Task: estimate the HSE06 result for As substituting for Ge in Zr3GeO8 (I-42m) (1 in 4).
Answer: substitution energy E_sub 3.44 eV

Q: What does HSE06 give for a Ti-on-W substitution (TiW) in BaW4O12 (Im-3m) (1/8 substitution) (remark: doubtful: it includes the strain energy of another functional's geometry)?
A: The substitution energy E_sub is -2.49 eV.

Task: estimate the PBEsol result for Cd substituting for Al (13-fold site) in TiFe2Al5 (I4/mmm) (1 in 20).
Answer: substitution energy E_sub 1.50 eV

Task: estimate the HSE06 result for an Al-on-Hg substitution (AlHg) (site 4 of 4) in Hg4Zn3Te7 (Cm) (1/12 substitution) (remark: doubtful).
Answer: substitution energy E_sub 0.19 eV

Q: What does SevenNet-0 (machine-learned potential) give for a Cd-on-Al substitution (CdAl) (site 2 of 4) in ScHf3Al8 (Cm) (1/24 substitution)?
A: The substitution energy E_sub is 0.91 eV.

Task: estimate the MACE-MPA-0 (machine-learned potential) result for a Sb-on-Sn substitution (SbSn) (12-fold site) in Mn3Sn2Se2 (R-3m) (1/8 substitution).
Answer: substitution energy E_sub 0.22 eV

Q: What does HSE06 give for a Sb-on-Sn substitution (SbSn) in Ag4Sn2Se5 (C2/m) (1/6 substitution) (remark: doubtful: it includes the strain energy of another functional's geometry)?
A: The substitution energy E_sub is 0.28 eV.

Task: estimate the r2SCAN result for a Cd-on-In substitution (CdIn) (site 2 of 2) in ordered In0.6Ga0.4N (I-4m2) (1/15 substitution).
Answer: substitution energy E_sub 2.32 eV

Task: estimate the GAM result for P substituting for N in Sr2RhPtN (P4/mmm) (1 in 6) (remark: doubtful: it includes the strain energy of another functional's geometry).
Answer: substitution energy E_sub 0.24 eV

Task: estimate the PBEsol result for Cr substituting for Ti in ramsdellite TiO2 (Pnma) (1 in 8).
Answer: substitution energy E_sub 4.00 eV

Q: What does r²SCAN+D3(BJ) give for a Sr-on-K substitution (SrK) (next to 4 F and 2 H) in K2HF (P4/mmm) (1/16 substitution)?
A: The substitution energy E_sub is 1.01 eV.

Task: estimate the LDA result for a Sc-on-Y substitution (ScY) (site 1 of 3) in B-type yttria (1/18 substitution) (remark: doubtful: it includes the strain energy of another functional's geometry).
Answer: substitution energy E_sub 0.45 eV

Q: What does PBEsol give for a Mg-on-Ag substitution (MgAg) (next to 10 Ag and 2 Sn) in Ag5Sn (R32) (1/20 substitution) (remark: doubtful)?
A: The substitution energy E_sub is -0.62 eV.

Task: estimate the PET-OMat-S (machine-learned potential) result for a Co-on-Ir substitution (CoIr) in CaIrP (P2_13) (1/8 substitution).
Answer: substitution energy E_sub 0.55 eV

Q: What does PET-OMAD-S (machine-learned potential) give for a Bi-on-Te substitution (BiTe) (next to 4 Hg) in Hg2ZnTe3 (I-4m2) (1/15 substitution)?
A: The substitution energy E_sub is 1.06 eV.

Q: What does PET-OMat-S+D3(BJ) (machine-learned potential) give for a Te-on-P substitution (TeP) in enargite-type copper selenophosphate (1/4 substitution)?
A: The substitution energy E_sub is 1.04 eV.

Q: What does PBEsol give for a Hf-on-Sr substitution (HfSr) in Sr2CoPdN (P4/mmm) (1/12 substitution)?
A: The substitution energy E_sub is -0.73 eV.

Task: estimate the PET-OMat-S (machine-learned potential) result for a Sb-on-Se substitution (SbSe) in Ag2InGaSe2Te2 (C2) (1/8 substitution).
Answer: substitution energy E_sub 1.27 eV

Q: What does PET-OMat-S (machine-learned potential) give for an Au-on-Ag substitution (AuAg) in LaYAgZn (F-43m) (1/8 substitution)?
A: The substitution energy E_sub is -1.07 eV.

Q: What does vdW-DF3-opt1 give for a Cl-on-B substitution (ClB) in yttrium hexaboride (YB6) (Pm-3m) (1/24 substitution) (remark: doubtful: it includes the strain energy of another functional's geometry)?
A: The substitution energy E_sub is 3.77 eV.

Q: What does SCAN+rVV10 give for an Ag-on-Mg substitution (AgMg) in MgCdZn2Se4 (I-42m) (1/5 substitution) (remark: doubtful: it includes the strain energy of another functional's geometry)?
A: The substitution energy E_sub is 3.52 eV.

Q: What does AM05 give for a Mn-on-Mo substitution (MnMo) (site 1 of 3) in ordered W0.125Mo0.875 (R-3m) (1/28 substitution) (remark: doubtful: it includes the strain energy of another functional's geometry)?
A: The substitution energy E_sub is 0.63 eV.

Q: What does PET-OMat-S (machine-learned potential) give for a P-on-Ru substitution (PRu) in ruthenium(IV) oxide (RuO2) (Pa-3) (1/8 substitution)?
A: The substitution energy E_sub is -0.68 eV.

Task: estimate the rVV10 result for Ru substituting for As (6-fold site) in As2Se3 (C2/m) (1 in 12).
Answer: substitution energy E_sub 0.02 eV